Computed values

gas-phase ligand exchange between SiHCl3 and Si2H6 to form SiH2Cl2 and SiH3SiH2Cl by ωB97M-V//ωB97X-D3(BJ) -> Eckart tunnelling factor κ at 100 °C for the highest TS 1, Eckart tunnelling factor κ at 200 °C for the highest TS 1, Eckart tunnelling factor κ at 300 °C for the highest TS 1, Eckart tunnelling factor κ at 400 °C for the highest TS 1
the gas-phase protolysis B(CH3)3 + HCl → BCl(CH3)2 + CH4 by ωB97M-V//ωB97X-D3(BJ) -> Eckart tunnelling factor κ at 100 °C for the highest TS 2, Eckart tunnelling factor κ at 200 °C for the highest TS 1.5, Eckart tunnelling factor κ at 300 °C for the highest TS 1.3, Eckart tunnelling factor κ at 400 °C for the highest TS 1.2
gas-phase reaction Si(OCH3)3(CH2CH2CH3) + Si(NH2)4 → Si(NH2)(OCH3)2(CH2CH2CH3) + Si(NH2)3(OCH3), second reactant: a molecular model of an amino group; surface modeled: silicon nitride by ωB97M-V//ωB97X-D3(BJ) -> Eckart tunnelling factor κ at 100 °C for the highest TS 1, Eckart tunnelling factor κ at 200 °C for the highest TS 1, Eckart tunnelling factor κ at 300 °C for the highest TS 1, Eckart tunnelling factor κ at 400 °C for the highest TS 1
formation of Rh(SiH2Cl)(PF3)2 from RhCl(PF3)2 and SiH2 via gas-phase insertion by ωB97M-V//ωB97X-D3(BJ) -> Eckart tunnelling factor κ at 100 °C for the highest TS 1, Eckart tunnelling factor κ at 200 °C for the highest TS 1, Eckart tunnelling factor κ at 300 °C for the highest TS 1, Eckart tunnelling factor κ at 400 °C for the highest TS 1
the gas-phase reaction WF6 + Si(NH2)4 → W(NH2)F5 + SiF(NH2)3, second reactant: a molecular model of an amino group; surface modeled: silicon nitride by ωB97M-V//ωB97X-D3(BJ) -> Eckart tunnelling factor κ at 100 °C for the highest TS 1, Eckart tunnelling factor κ at 200 °C for the highest TS 1, Eckart tunnelling factor κ at 300 °C for the highest TS 1, Eckart tunnelling factor κ at 400 °C for the highest TS 1
gas-phase ligand exchange between HfF4 and Si2H6 to form HfHF3 and SiH3SiH2F by ωB97M-V//ωB97X-D3(BJ) -> Eckart tunnelling factor κ at 100 °C for the highest TS 1, Eckart tunnelling factor κ at 200 °C for the highest TS 1, Eckart tunnelling factor κ at 300 °C for the highest TS 1, Eckart tunnelling factor κ at 400 °C for the highest TS 1
gas-phase ligand exchange between RuF5 and SiH2Cl2 to form RuHF4 and SiHCl2F by ωB97M-V//ωB97X-D3(BJ) -> Eckart tunnelling factor κ at 100 °C for the highest TS 1, Eckart tunnelling factor κ at 200 °C for the highest TS 1, Eckart tunnelling factor κ at 300 °C for the highest TS 1, Eckart tunnelling factor κ at 400 °C for the highest TS 1
the gas-phase protolysis Zn(C2H5)2 + CH3OH → Zn(C2H5)(CH3O) + C2H6 by ωB97M-V//ωB97X-D3(BJ) -> Eckart tunnelling factor κ at 100 °C for the highest TS 4.1, Eckart tunnelling factor κ at 200 °C for the highest TS 2.3, Eckart tunnelling factor κ at 300 °C for the highest TS 1.7, Eckart tunnelling factor κ at 400 °C for the highest TS 1.5